DFT results

titanium thallium gallium boride Ti7Tl2Ga2B8 in #31, (010) slab; DFT (r2SCAN); surface energy: 0.67 J/m2
KSc2O2N in P-3m1, (0001) surface; r2SCAN+rVV10; surface energy: 1.03 J/m2
(100) sodium tetratungstate surface in #2; DFT (r2SCAN); surface energy: 0.22 J/m2
barium indium tantalum oxide BaIn3Ta4O12 in #166, (20-25) slab; DFT (r2SCAN) (remark: perhaps lowered by a distortion); surface energy: 0.92 J/m2
Ag47SbS24 in Amm2, (001) surface; DFT (r2SCAN); surface energy: 0.26 J/m2
6H-SiC in P63mc, (20-23) surface; DFT (r2SCAN) (remark: may be polar); surface energy: 3.57 J/m2; vs measured: SiC (phase not stated): mean surface energy = 2.8 J/m² (ceramic)
scandium titanium oxide ScTi8O6 in #164, (01-12) slab; DFT (r2SCAN); surface energy: 1.70 J/m2
barium arsenide Ba5As3 in #193, (10-13) slab; r2SCAN+rVV10; surface energy: 0.59 J/m2